| compound | system | functional | remark | net s spin on the atom (in its PAW sphere) [electrons] | net p spin on the atom (in its PAW sphere) [electrons] | net d spin on the atom (in its PAW sphere) [electrons] |
|---|---|---|---|---|---|---|
| amorphous InGaZnO4 | In atom (neighbours O at 2.07, 2.12, 2.19, 2.23 and 2.35 Å; H at 1.91 Å; nearest metal Zn at 2.96 Å; 1.91 Å from the defect) at interstitial H (charge 0; as H on metal; nearest metals Zn at 1.7 Å, In at 1.9 Å, Ga at 2.8 Å, Zn at 2.8 Å and In at 2.9 Å) | HSE06 on r2SCAN geometries | a learned potential made the glass; the structure isn't a minimum in HSE06; this form is never the stable one in HSE06 | -0.004 | 0.005 | 0.026 |